DFT results

## C16H28Co2N2O22P4 in P-1, #2
r²SCAN+rVV10 results
rigidity modulus: 12.3 GPa
E-modulus: 32.1 GPa
ν: 0.30
crystal density: 2.08 g/cm^3
K: 22.8 GPa
universal anisotropy index A^U: 3.6

## FeTaB in P-62m, #189
r2SCAN results
rigidity modulus: 187 GPa
E-modulus: 453 GPa
ν: 0.21
crystal density: 12.5 g/cm^3
K: 263 GPa
universal anisotropy index A^U: 0.18

## Sc4GeSbSe2 in P2/m, #10
r2SCAN results
rigidity modulus: 50.3 GPa
E-modulus: 124 GPa
ν: 0.24
crystal density: 5.03 g/cm^3
K: 78.1 GPa
universal anisotropy index A^U: 0.39

## TbMoO4Cl in C2/m
r2SCAN results
rigidity modulus: 23.0 GPa
E-modulus: 63.0 GPa
ν: 0.37
crystal density: 4.83 g/cm^3
K: 79.3 GPa
universal anisotropy index A^U: 5.9

## C4H12Cl2FeO4 in P21/c
r²SCAN+rVV10 results
rigidity modulus: 10.2 GPa
E-modulus: 25.7 GPa
ν: 0.26
crystal density: 1.90 g/cm^3
K: 14.9 GPa
universal anisotropy index A^U: 1.6

## ZnCuF5 in C2/c, #15
r2SCAN results
rigidity modulus: 29.5 GPa
E-modulus: 79.2 GPa
ν: 0.34
crystal density: 4.52 g/cm^3
K: 83.7 GPa
universal anisotropy index A^U: 4.9

## Pt3Ca2O8 in R-3m, #166
r2SCAN results
rigidity modulus: 46.8 GPa
E-modulus: 126 GPa
ν: 0.34
crystal density: 7.67 g/cm^3
K: 130 GPa
universal anisotropy index A^U: 0.84

## Al2ZnS4 in I-4, #82
r2SCAN results
rigidity modulus: 31.6 GPa
E-modulus: 78.7 GPa
ν: 0.25
crystal density: 2.81 g/cm^3
K: 51.6 GPa
universal anisotropy index A^U: 0.98
experiment: Al2ZnS4 (wurtzite, P63mc): density = 2.65 g/cm³ (direct experimental density, not x-ray)

## Ga7Ni16Sc6 in Fm-3m, #225
r2SCAN results
rigidity modulus: 67.2 GPa
E-modulus: 175 GPa
ν: 0.30
crystal density: 7.22 g/cm^3
K: 146 GPa
universal anisotropy index A^U: 0.00

## Y2SbS in R-3m, #166
r²SCAN+rVV10 results
rigidity modulus: 49.7 GPa
E-modulus: 123 GPa
ν: 0.24
crystal density: 5.50 g/cm^3
K: 79.5 GPa
universal anisotropy index A^U: 1.1

## Zn7MgSe8 in F-43m, #216
r2SCAN results
rigidity modulus: 27.6 GPa
E-modulus: 72.3 GPa
ν: 0.31
crystal density: 4.99 g/cm^3
K: 62.8 GPa
universal anisotropy index A^U: 0.83

## Hf3Pt3As4 in I-43d
r2SCAN results
rigidity modulus: 42.5 GPa
E-modulus: 117 GPa
ν: 0.38
crystal density: 12.9 g/cm^3
K: 160 GPa
universal anisotropy index A^U: 0.46

## Rh4TiLa2P3 in P-4m2, #115
r2SCAN results
rigidity modulus: 58.8 GPa
E-modulus: 157 GPa
ν: 0.33
crystal density: 7.99 g/cm^3
K: 157 GPa
universal anisotropy index A^U: 0.50

## Ba3OTe2 in Pnma, #62
r²SCAN+rVV10 results
rigidity modulus: 18.0 GPa
E-modulus: 45.5 GPa
ν: 0.26
crystal density: 5.20 g/cm^3
K: 31.5 GPa
universal anisotropy index A^U: 0.29

## Sc2Ba3O5S in P4/mmm, #123
r2SCAN results
rigidity modulus: 41.7 GPa
E-modulus: 108 GPa
ν: 0.30
crystal density: 5.19 g/cm^3
K: 84.6 GPa
universal anisotropy index A^U: 0.90

## Ir2NiW in I4/mmm, #139
r2SCAN results
rigidity modulus: 158 GPa
E-modulus: 410 GPa
ν: 0.30
crystal density: 19 g/cm^3
K: 334 GPa
universal anisotropy index A^U: 0.58